Calculated properties

DFT (PBEsol) gives B2 YRh [Pm-3m, no. 221] a DOS near EF (about ±0.4 eV) of 0.479 states/eV per atom, a GH of 32.84 GPa, a Young's modulus (Voigt–Reuss–Hill average) of 90.38 GPa, an elastic stiffness coefficient c11 of 154.1 GPa, an elastic stiffness coefficient c12 of 105.7 GPa and an elastic stiffness coefficient c44 of 40.28 GPa.

r2SCAN+SOC predicts that a Pb_Ag center in Sc2IrAg [P4/mmm, no. 123] (1 in every 8 substituted) has a DOS near EF (about ±0.4 eV) of 0.553 states/eV per atom.

DFT (PBEsol) predicts that La2ScAlO6 [R-3, no. 148] has an atomic volume of 12 Å³/atom.

PET-OMAD-S (machine-learned potential) gives CdGa4Bi4S [R3m, no. 160] a lowest ω_opt(Γ) (< 0 if imaginary) of 19.03 1/cm.

hybrid DFT (HSE06) predicts that MoGa5 [C2/c, no. 15] has a DOS near EF (about ±0.4 eV) of 0.212 states/eV per atom.

HISS gives the (100) surface plane of TiNiGe2 [P4/nmm, no. 129] (11.0-Å-thick slab) a calculated electronic band gap of 0.0 eV.

DFT (LDA) gives a Zn_Al center in CdAl2Te4 [P-42m, no. 111] (1 in every 8 substituted) (remark: doubtful: it includes the strain energy of another functional's geometry) a substitutional energy of 0.9 eV.

DFT (PBEsol) gives a Mn_Ru center (site 1 of 2) in TiTaRu2 [Cmmm, no. 65] (1 in every 12 substituted) a DOS near EF (about ±0.4 eV) of 0.911 states/eV per atom.

DFT (PBEsol) gives the (010) surface of Ca6Pt5Ag [Cmmm] (22.0 Å film) an E_vac − EF of 2.9 eV.

DFT (PBEsol) predicts that a H_i⁰ center in anti-Th3P4-type Yb4As3 (28-atom supercell, Yb-rich conditions) has an energy of formation of 0.5 eV.

PET-OMat-S (machine-learned potential) gives a Ge_Ir center (site 1 of 2) in TaIr [Pmma, no. 51] (1 in every 12 substituted) a substitutional energy of 1.3 eV.

DFT (r2SCAN) predicts that an Ir_Ru center in Ru2AlSi [P4/mmm, no. 123] (1 in every 16 substituted) has a substitutional energy of -0.5 eV.

HSEsol gives BeHg5Te6 [Cm] a calculated direct band gap of 0.361 eV.

DFT (LDA) predicts that L12 Pt3Sn [Pm-3m] has a DOS near EF (about ±0.4 eV) of 0.336 states/eV per atom.

hybrid DFT (HSE06) predicts that a V_C⁰ center (site 1 of 8) in Ta4MoSi3C8 [P3m1, no. 156] (periodic cell with 48 atoms) has a DOS near EF (about ±0.4 eV) of 0.345 states/eV per atom.

hybrid DFT (HSE06) gives the (100) surface of MgZnO2 [P-4m2] (14.6 Å film) a calculated electronic band gap of 3.5 eV. When Mg0.5Zn0.5O (alloy) is measured, the band gap is 4.5 eV (film, metastable solid solution).